First-principles data

LAK on r²SCAN geometries run on amorphous ternary oxide containing indium and gallium in a mole ratio of 1 to 1, In atom (bonded to 5 O at 2.05 to 2.29 Å), quenched, defect-free, sample ID 2 (remark: such values missed their lab check, which had only other elements; a learned potential made the glass; the sign means little, as η is near 1) finished: quadrupole coupling constant C_Q of ¹¹⁵In = -252 MHz